First-principles data

When Hf0.5Zr0.5O2 (polar orthorhombic, Pca2_1) co-doped with La on 3.12% and Ga on 3.12% of cation sites, with charge-compensating vacancies on 1.56% of the O sublattice (stress-free, one quasi-random Hf15Zr15LaGaO63 cell) is calculated with r2SCAN+rVV10, the cell volume normalized per cation site is 33.59 Å3 and the average anion off-centring along the polar direction, relative to the fluorite sites is 0.278 angstrom.

When ZrO2:(Sr,Mo) in the polar Pca2₁ phase, on 3.12% and 3.12% of cation sites respectively (stress-free, one quasi-random Zr30SrMoO64 cell) is calculated with r2SCAN+rVV10, the cell volume normalized per cation site is 34.19 Å3 and the average anion off-centring along the polar direction, relative to the fluorite sites is 0.281 angstrom.